Simulation summary

Compound & Symmetry & Functional & Main peak of electron energy loss by TDDFT [eV] \\
\hline
Th4CHS & Imma & time-dependent r2SCAN & 29.2 \\
W$_6$RuPt intermetallic & Pm$\bar{3}$ & time-dependent r2SCAN & 26.5 \\
lithium lanthanum aluminum sulfide Li$_2$LaAlS$_4$ & I$\bar{4}$2m & time-dependent r2SCAN & 18.6 \\
ReRuOs intermetallic & P2$_1$/m & time-dependent r2SCAN & 30.3 \\
SnN2 & Pa-3 & time-dependent r2SCAN & 21.5 \\
lithium aluminum silicide LiAlSi$_5$ & Cmc2$_1$ & time-dependent r2SCAN & 15.5 \\